First-principles data

Within r2SCAN+rVV10, an individual nickel atom adsorbed on the (0001) surface of ruthenium under an equibiaxial compressive strain of 1.5% is found to have a shortest distance to an Ru atom at the transition state of the lowest-barrier hop of 2.36 angstrom, a zTS − z_top(clean) for the lowest-barrier hop of 1.90 angstrom, a Bader partial charge at the lowest-barrier hop's transition state of 0.11 e and an abs(ms) of the adatom from Hirshfeld partitioning, saddle point of the lowest-barrier hop of 0.96 μ_B.